First-principles data

We ran ωB97M-V//ωB97X-D3(BJ) on gaseous NH2 (name: amino radical) and found that its proportion of N 2p character in the extra electron's orbital in the optimised anion structure is 96 %, its fraction of the relaxed anion's excess-electron orbital outside the occupied free-atom shells is 4 % and its r.m.s. radius of the attached electron's orbital in the geometry-optimised anion is 1.3 Å.